Simulation summary

L10 TiRh by DFT (r2SCAN) => shear modulus 54 GPa, Young's modulus 148 GPa
BeB2O4 (space group R-3) by hybrid DFT (HSE06) => calculated band gap 9.66 eV